DFT results

Within r²SCAN, ordered Mg0.5Hg0.5GeP2 in I-4, tetragonal (+2.4% uniaxial strain along [001], other dimensions held) is found to have a CBM effective mass of 0.11 m_0.
Within PBEsol, intermetallic HgZn5 in P-62m, hexagonal is found to have a DOS near EF (about ±0.2 eV) of 0.304 states/eV per atom.
Within r²SCAN+rVV10, ordered W0.5Mo0.5Pd2 in P4/mmm, tetragonal is found to have a DOS near EF (about ±0.2 eV) of 0.720 states/eV per atom.
ordered Mg0.4Hg0.4Zn0.2Te in I-4m2, tetragonal was studied in MACE-MPA-0 (machine-learned potential), where its formation energy equals -0.52 eV/atom.
Within r²SCAN, Al6Sn5 in R-3c is found to have a formation energy of 0.16 eV/atom.
Within r²SCAN, intermetallic Rh3PtCu3 in R3m, rhombohedral (on the lattice of Co3PtCu3) is found to have a calculated band gap of 0.00 eV.
Within PBEsol, the tungsten nickel silicide WNi2Si3 in R3m, rhombohedral is found to have a DOS near EF (about ±0.2 eV) of 0.429 states/eV per atom.
Within r²SCAN, Ti4NiCu3 in Pmm2 is found to have a DOS near EF (about ±0.2 eV) of 0.602 states/eV per atom.
Within r²SCAN, ordered PbS0.25Te0.75 in R-3m, rhombohedral (+1.5% biaxial strain in the (0001) plane) is found to have a cell volume per atom of 33.1 Å³ per atom.
BeZnSeTe in Pmm2 was studied in r²SCAN+D3(BJ), where its cell volume per atom equals 22.1 Å³ per atom.
intermetallic Ti2In in Cmcm, orthorhombic was studied in LDA, where its DOS near EF (about ±0.2 eV) equals 1.081 states/eV per atom.
ordered ScBiTe0.5Se0.5 in P4mm, tetragonal (+2% biaxial strain in the (100) plane) was studied in PBEsol, where its cell volume per atom equals 25.8 Å³ per atom.